{"compound": "amorphous HfO2 bearing 6.7 OH groups per square nanometer", "system": "surface Hf atom (bonded to 6 O, and to N of the adsorbate; 1.5 Å below the adsorbate-free surface's top heavy atom) beside reacted Al(NMe2)3 (turned into C6H19AlN3 (with H from the slab, on Hf and O)), adsorbed at a surface density of 0.84 × 10¹⁴ per cm²", "method": "PBEsol ΔSCF on r²SCAN+rVV10 geometries", "remark": "its lab check passed, but had no case like this; one small patch, and a learned potential made the glass; its calibration, in a metal, may not carry over; other products may be lower; less sure for a transition metal in a compound", "core-level Hf 4f7/2 binding energy (from the vacuum level of the adsorbate-free surface, calibrated to one measured line) [eV]": 20.71}